Calculated properties

DFT-r2SCAN gives Zr3PdAu2Al3 [P-62m] an Al 3p orbital occupancy per atom of 2.5 and a centre of gravity of the occupied Al 3p states with respect to the Fermi energy of -3.14 eV.